First-principles data

reaction RuCp2* + O* → Ru(cyclo[CCHCHCHCH])(Cp)* + OH* on Ru(0001) precovered with 5.0 O per nm², 1.59 nm² cell / harmonic transition-state theory on optB88-vdW//rev-vdW-DF2 (remark: the same calculation in rev-vdW-DF2 missed its lab check on clean surfaces' barriers; only an estimate, as no saddle converged; may be too fast, as any rise to the separated fragments isn't counted) / log10 of the forward rate constant in s⁻¹ (200 °C, per site at unit coverages): 3.6 / log10 of the forward rate constant in s⁻¹ (300 °C, per site at unit coverages): 5.2 / log10 of the forward rate constant in s⁻¹ (400 °C, per site at unit coverages): 6.3